Simulation summary

| Compound | Symmetry | Case | Method | Remark | Formation energy [eV/atom] | experiment |
|---|---|---|---|---|---|---|
| trigonal Sn₄NiAuPd₂ | P3̄m1 | - | DFT (PBEsol) | - | -0.40 | - |
| tetragonal Au₂Pd₄PtCu | I4/mmm | - | hybrid DFT (HSE06) | - | -0.12 | - |
| tetragonal Hg₃Sn₃Se₅Te | P4mm | - | BLYP | doubtful: it includes the strain energy of another functional's geometry | -0.34 | - |
| orthorhombic NiTaTiSi₃ | Amm2 | - | DFT (PBEsol) | - | -0.50 | - |
| tetragonal Al₅Co₄Hf | P4/mmm | - | DFT (r2SCAN) | - | -0.52 | - |
| monoclinic AsPTe₃ | C2/m | - | optB86b-vdW | - | 0.07 | - |
| orthorhombic Au₄TiMg | Cmmm | - | SevenNet-0 (machine-learned potential) | - | -0.47 | - |
| tetragonal Li₂CsI₃ | P4̄m2 | - | hybrid DFT (HSE06) | - | -1.53 | - |
| monoclinic ordered WGe₀.₅Si₁.₅ | Cm | - | TPSS | doubtful: it includes the strain energy of another functional's geometry | -0.30 | - |
| monoclinic BaGe₃Te₄ | Pm | - | MACE-MPA-0 (machine-learned potential) | - | -0.47 | - |
| 1T-TaS2 | P-3m1 | - | MACE-MPA-0 (machine-learned potential) | doubtful: it includes the strain energy of another functional's geometry | -1.03 | TaS2 (hexagonal): formation enthalpy = -354 kJ/mol, or -1.223 eV/atom (298 K) |
| trigonal Ta₃Ti₄Nb₂ | P3̄m1 | - | DFT (PBEsol) | - | 0.07 | - |
| monoclinic TiWSr₂O₆ | C2/m | - | DFT (r2SCAN) | - | -3.05 | - |
| tetragonal Cd₃AuCa | I4mm | - | PET-OMat-S (machine-learned potential) | - | -0.36 | - |
| orthorhombic In₅N₂Sb₃ | Imm2 | - | DFT (r2SCAN) | - | 0.04 | - |
| fluorite-type silicon dioxide | - | - | MACE-MPA-0 (machine-learned potential) | doubtful: it includes the strain energy of another functional's geometry | -1.81 | SiO2 (alpha, P3121): formation enthalpy = -910.94 kJ/mol (298 K) |
| tetragonal TaCs₃Se₄ | I4̄2m | - | PET-OMAD-S (machine-learned potential) | - | -1.03 | - |
| hexagonal Pd₇Ge₃Si | P6̄m2 | - | hybrid DFT (HSE06) | - | -0.54 | - |
| cubic IrV₃N | Pm3̄m | - | DFT (PBEsol) | - | -0.84 | - |
| trigonal GePtS₂Te₂ | P3̄m1 | - | PET-OMat-S (machine-learned potential) | doubtful: it includes the strain energy of another functional's geometry | -0.22 | - |
| tetragonal Au₄W | I4/mmm | - | DFT (PBEsol) | - | 0.15 | - |
| monoclinic CdAg₂SiSTe₃ | Cm | Cm order with 50% unlike pairs | DFT (PBEsol) | - | -0.18 | - |
| tetragonal TaK₃Se₄ | I4̄2m | - | PET-OMAD-S (machine-learned potential) | - | -1.00 | - |
| cubic RuMn₇ | Im3̄m | - | DFT-LDA | doubtful | 0.20 | - |
| monoclinic AuCoNi₂Se₈ | C2/m | - | DFT (PBEsol) | doubtful: it relaxed to a cell whose proportions differ from the given one's by over 8% | -0.24 | - |
| Nb4Mn2Ir4NiPtAl4 | I-42m | - | DFT (r2SCAN) | - | -0.57 | - |
| triclinic SnTa₂S₆ | P1 | P1 order | rVV10 | - | -0.90 | - |
| WNbRe2Te8 | Imm2 | - | rev-vdW-DF2 | - | -0.03 | - |
| Zr3VN | C2/m | - | DFT (PBEsol) | - | -0.69 | - |
| tetragonal CdRb₂GeTe₄ | I4̄2m | - | DFT (r2SCAN) | - | -0.74 | - |
| tetragonal Ni₇Co | I4/mmm | - | PET-OMat-S (machine-learned potential) | - | 0.00 | - |
| trigonal Al₄In₂As₅Sb | P3m1 | - | SCAN+rVV10 | doubtful: it includes the strain energy of another functional's geometry | -0.40 | - |